Computed values

PBEsol gives P incorporated on the Te sublattice (PTe) in Ag2I4Te (No. 87) (1/4 substitution) a net μ_spin per cell of 0.998 μ_B and a maximum local spin moment of 0.343 μ_B.